DFT results

Task: estimate the LAK on r²SCAN geometries result for an O atom (bonded to 2 Ga and 1 Zn; 3.65 Å from the defect) (the lower in coupling of 2 such) at interstitial H (charge -1; as H on metal; nearest metals Ga at 1.6 Å, Ga at 2.4 Å, Zn at 2.4 Å, Ga at 2.8 Å and Zn at 2.9 Å) in amorphous oxide with a metal composition of In:Ga:Zn = 1:3:2 (remark: such values missed their lab check; a learned potential made the glass; usually not the lowest form at this charge; includes a lasting rearrangement of the glass).
Answer: quadrupole coupling C_Q of ¹⁷O 4.29 MHz

Q: What does DFT-r2SCAN give for an O atom (bonded to 2 In and 2 Ga; 3.66 Å from the defect) at an O vacancy (charge +2; the missing O was bonded to 2 In and 1 Zn; nearest metals In at 2.2 Å, In at 2.4 Å, Zn at 2.6 Å, Zn at 3.7 Å and Zn at 3.7 Å) in amorphous InGaZnO4 with a low mass density of 5.53 g cm⁻³ (remark: such values missed their lab check; a learned potential made the glass)?
A: The quadrupole coupling C_Q of ¹⁷O is 1.66 MHz and the field-gradient asymmetry η is 0.20.

Task: estimate the DFT-r2SCAN result for an O atom (bonded to 1 Ga and 2 Zn; 3.85 Å from the defect) at an O vacancy holding one H (charge -1; as H on metal; the missing O was bonded to 4 Zn; nearest metals Zn at 1.7 Å, Zn at 2.1 Å, Zn at 2.2 Å, Zn at 2.7 Å and Ga at 3.1 Å) in amorphous Ga-Zn mixed oxide with a molar Ga-to-Zn ratio of 1:5 (remark: such values missed their lab check; a learned potential made the glass; it may ionize in a larger cell; metals trap two of the electrons, and in HSE06 such forms are almost never as stable as charge +1).
Answer: quadrupole coupling C_Q of ¹⁷O 4.48 MHz and field-gradient asymmetry η 0.54

Task: estimate the r²SCAN with semicore states result for an O atom (bonded to 1 Ga and 3 Zn at 1.85 to 2.10 Å) (the lower in coupling of 2 such) in amorphous oxide with a metal composition of In:Ga:Zn = 1:1:4 (undefected host, quenched structure no. 1) (remark: such values missed their lab check; a learned potential made the glass).
Answer: quadrupole coupling C_Q of ¹⁷O -1.96 MHz